First-principles data

Within HSE06, CsAgRuBr5Cl (P1) (remark: doubtful: it includes the strain energy of another functional's geometry) is found to have a mixing energy relative to CsAgRuCl6 and CsAgRuBr6 in the P312 structure of -26.79 meV per atom.